DFT results

BLYP run on ScAlN2 (R-3m), (11-20) surface, 9.1 Å film (remark: doubtful: it includes the strain energy of another functional's geometry) finished: surface formation energy = 2.32 J m-2
DFT (PBEsol) run on GaAlS₃ (#12) finished: Hill-averaged shear modulus G_H = 33.61 GPa, E_VRH = 88.02 GPa, Poisson's ratio (Hill) = 0.309, aggregate compressional wave velocity V_P = 6.032 km/s, aggregate shear-wave velocity V_S = 3.169 km/s
DFT-LDA run on SnZnTe₂ (#160), sheet, 2 ML finished: hole effective mass (harmonic mean over directions) = 0.171 m₀
WC run on SrNi2As2 (I4/mmm), P substituting for As, under +3% of biaxial strain in the (001) plane (on the ordered crystal's own axes), 25% P finished: DOS near E_F (about ±0.4 eV) = 0.544 states/eV per atom
PBE+D3(BJ) run on tungsten trisulphide (#130), sheet, 1 layer thick finished: mean nearest-neighbor separation = 2.212 Å, vertical height h between the lowest and highest atoms = 5.555 Å, lattice parameter a = 5.805 Å
DFT (PBE) run on Hf₂Al₃NbC₆ (#5) finished: average bond length from Hf to its 6 closest atoms = 2.267 Å, average bond length from Al to its 6 closest atoms = 2.220 Å
LDA (VWN) run on (110)-oriented NiCuZn₂ surface (#47), film thickness 8.4 Å (remark: doubtful: it includes the strain energy of another functional's geometry) finished: surface formation energy = 1.64 J m-2
hybrid DFT (HSE06) run on Pt₃Se₂S₄, sheet finished: conduction band minimum below the vacuum level = 4.34 eV
SevenNet-l3i5 (machine-learned potential) run on (100)-oriented CoAuPb₄ surface (#97), film thickness 13.8 Å finished: surface formation energy = 0.14 J m-2
DFT (PBE) run on (101̄1)-oriented rhombohedral elemental antimony surface, film thickness 14.4 Å finished: DOS near E_F (about ±0.2 eV) = 0.174 states/eV per atom
DFT (PBEsol) run on PbSi₅Ge₆ (#8) finished: volume = 22.6 A^3/atom
PBE+D3(BJ) run on 3R-molybdenum(IV) selenide (#160), sheet, 1 layer thick finished: E_f = -0.57 eV/atom
PBE+D3(BJ) run on InGaSe2 (R3m), sheet, 2 layers finished: cleaving energy = 0.31 J m-2
DFT (PBEsol) run on manganese(II) selenide (#12), (112̄0) biaxial strain, ε_∥ = +2% finished: calculated largest gap near E_F = 0.220 eV, calculated energy separation between the highest filled and lowest empty states = 0.220 eV [measured: unstrained MnSe (NaCl type, Fm-3m): band gap 2.5 eV]
PBE+D3(BJ) run on chromium dibromide (#12), sheet, 2 ML (remark: not the ground state) finished: cleaving energy = 0.26 J m-2
RPBE+D3 run on BiSb3Se2Te4 (Cm), sheet, 1 layer finished: calculated smallest direct gap = 1.084 eV
DFT (PBEsol) run on Mg₂LaTe₃F (#187), neutral missing Mg atom, +1.6% biaxial strain in the (0001) plane of the ordered structure, 28-atom supercell finished: average displacement of first-nearest-neighbor atoms away from the defect site = -0.019 Å, max. displacement of host atoms = 0.199 Å
DFT (r2SCAN) run on CuCrS2 (R3m), Al substituting for Cr, 1 in 7 finished: total spin moment m_s of the cell = 18 μB, max. atomic spin moment m_s = 3.044 μB
SevenNet-0 (machine-learned potential) run on FeNi3ZnAl3 (P4mm) finished: E_f = -0.50 eV/atom
DFT (PBE) run on Zr2CO (R-3m), (10-10) surface, 4.7 Å film finished: DOS near E_F (about ±0.2 eV) = 0.671 states/eV per atom
revPBE+D3(BJ) run on (010)-oriented gamma-aluminium hydride surface, film thickness 11.0 Å finished: surface formation energy = 0.75 J m-2
DFT (PBE) run on rubidium hexafluorostannate(IV) (#164), (101̄0) face, film thickness 5.4 Å finished: calculated smallest direct gap = 5.373 eV
DFT (PBEsol) run on NiAs-type CrTe (P63/mmc), (10-10) surface, 7.0 Å film finished: net magnetic moment μ = 1.83 μB/atom
mBJ run on HfSn₃O₈ (#12), S at the O position (site 3 of 3), 1 in every 16 substituted finished: calculated largest gap near E_F = 3.536 eV, calculated energy separation between the highest filled and lowest empty states = 3.536 eV
revPBE run on Pt₃Au₂Ag (#38), neutral B at an interstitial site, 36 atoms/cell finished: DOS near E_F (about ±0.4 eV) = 0.456 states/eV per atom
DFT (PBE) run on (001)-oriented ε-iron monosilicide surface, film thickness 6.7 Å (remark: doubtful) finished: mean nearest-neighbor separation = 2.303 Å, film thickness measured between the outermost atomic centers = 5.180 Å, closest atom–atom distance = 2.289 Å
DFT (PBEsol) run on (112̄0)-oriented V₂CO surface (#166), film thickness 5.9 Å finished: WF = 3.93 eV
SevenNet-l3i5 (machine-learned potential) run on GeBi₂S₂Te₂ (#160) (remark: doubtful: it includes the strain energy of another functional's geometry) finished: E_f = -0.22 eV/atom
DFT (PBEsol) run on (112̄0)-oriented Sc₂V surface (#187), film thickness 11.7 Å finished: DOS near E_F (about ±0.2 eV) = 1.096 states/eV per atom, spin polarisation near the Fermi level = -25.44 %, max. atomic spin moment m_s = 2.131 μB
DFT-LDA run on ScBiSb2Te6 (Pm) finished: E_f = -0.41 eV/atom
DFT-LDA run on (0001)-oriented D024 TiPd₃ surface, film thickness 11.3 Å finished: WF = 5.17 eV
PET-MAD-S 1.6 (machine-learned potential) run on (112̄0)-oriented InGaNAs surface (#156), film thickness 5.6 Å finished: surface formation energy = 0.15 J m-2